According to r²SCAN+rVV10, orthorhombic NbW₃Te₆Se₂ [Pmm2, no. 25] has a C44 of 16.0 GPa, a C55 of 55.7 GPa and a C66 of 17.0 GPa.

At the DFT (r2SCAN) level, orthorhombic Y₄CS₃ [Cmmm, no. 65] shows a C44 of 56.8 GPa, a C55 of 101 GPa and a C66 of 52.4 GPa.

At the DFT (r2SCAN) level, triclinic BiZrO₄ [P1̄, no. 2] shows a C11 of 244 GPa, a C12 of 93.5 GPa, a C13 of 96.7 GPa, a C22 of 222 GPa, a C23 of 78.7 GPa and a C33 of 240 GPa.

According to r²SCAN+rVV10, monoclinic MgSnSb [Cm, no. 8] has a C44 of 16.5 GPa, a C55 of 8.2 GPa, a C66 of 14.9 GPa, a C15 of 1.8 GPa, a C25 of -1.4 GPa and a C35 of -0.7 GPa.

According to DFT (r2SCAN), tetragonal BaNi₅InP₂ [P4/mmm, no. 123] has a C11 of 164 GPa, a C12 of 0.3 GPa, a C13 of 96.6 GPa, a C33 of 123 GPa, a C44 of 55.4 GPa and a C66 of 14.0 GPa.

According to DFT (r2SCAN), monoclinic AgHgPS₄ [Pc, no. 7] has a C11 of 68.8 GPa, a C12 of 16.2 GPa, a C13 of 23.9 GPa, a C22 of 46.2 GPa, a C23 of 28.3 GPa and a C33 of 68.9 GPa.

At the DFT (r2SCAN) level, orthorhombic Sc₂Ag₃Ga₂ [Cmmm, no. 65] shows a C11 of 141 GPa, a C12 of 72.0 GPa, a C13 of 74.7 GPa, a C22 of 153 GPa, a C23 of 61.0 GPa and a C33 of 96.8 GPa.

At the r²SCAN+rVV10 level, monoclinic Sr₃In₂P₄ [C2/c, no. 15] shows a C44 of 24.3 GPa, a C55 of 31.3 GPa, a C66 of 31.6 GPa, a C15 of -2.2 GPa, a C25 of -4.6 GPa and a C35 of -7.9 GPa.

At the DFT (r2SCAN) level, tetragonal RhIr₂InB [P4/mmm, no. 123] shows a C11 of 472 GPa, a C12 of 143 GPa, a C13 of 134 GPa, a C33 of 416 GPa, a C44 of 71.9 GPa and a C66 of 94.1 GPa.

At the DFT (r2SCAN) level, orthorhombic Sr₂GaAlS₅ [Cmc2₁, no. 36] shows a C44 of 27.9 GPa, a C55 of 33.8 GPa and a C66 of 34.5 GPa.

According to r²SCAN+rVV10, C20H20Cl2N4PtS4 [P-1] has a C11 of 21.0 GPa, a C12 of 8.3 GPa, a C13 of 6.4 GPa, a C22 of 28.8 GPa, a C23 of 8.2 GPa and a C33 of 20.5 GPa.

According to r²SCAN+rVV10, orthorhombic Ag₂SnTeSe₂ [Cmc2₁, no. 36] has a C44 of 9.2 GPa, a C55 of 8.9 GPa and a C66 of 9.2 GPa.

At the DFT (r2SCAN) level, tetragonal La₃BN₃ [P4/mmm, no. 123] shows a C11 of 164 GPa, a C12 of 102 GPa, a C13 of 53.8 GPa, a C33 of 339 GPa, a C44 of 48.0 GPa and a C66 of 85.0 GPa.

According to DFT (r2SCAN), triclinic Mn₂Al₃ [P1̄, no. 2] has a C24 of -1.3 GPa, a C25 of -2.7 GPa, a C26 of -4.1 GPa, a C34 of 3.3 GPa, a C35 of 0.9 GPa and a C36 of 21.7 GPa.

According to DFT (r2SCAN), orthorhombic Y₃RhB₇ [Cmcm, no. 63] has a C44 of 153 GPa, a C55 of 144 GPa and a C66 of 137 GPa.

According to r²SCAN+rVV10, triclinic C₁₂H₈IN₃ [P1̄, no. 2] has a C45 of -1.1 GPa, a C46 of 0.2 GPa and a C56 of 0.8 GPa.